{"compound": "Nb₃W₃C₅", "space_group": "Cm, monoclinic", "system": "Sc_{Nb} (site 1 of 2), Sc doping level: 16.7%", "method": "DFT (PBEsol)", "density of electronic states g(E) within roughly 0.4 eV on either side of the Fermi level [states/eV per atom]": 0.362}